First-principles data

An O atom (bonded to 2 In and 1 Ga; to 2 In, 1 Ga and 1 Zn without the defect; 2.91 Å from the defect) at interstitial H (charge -1; as H on metal; nearest metals Ga at 1.6 Å, In at 2.9 Å, Zn at 2.9 Å, In at 3.1 Å and Zn at 3.1 Å) in a-InGaZnO4 at a low density of 4.75 g/cm³ was studied in r²SCAN (remark: such values missed their lab check; a learned potential made the glass; the structure isn't a minimum in HSE06; usually not the lowest form at this charge; includes a lasting rearrangement of the glass), where its quadrupole coupling C_Q of ¹⁷O equals 4.54 MHz and its field-gradient asymmetry η equals 0.51.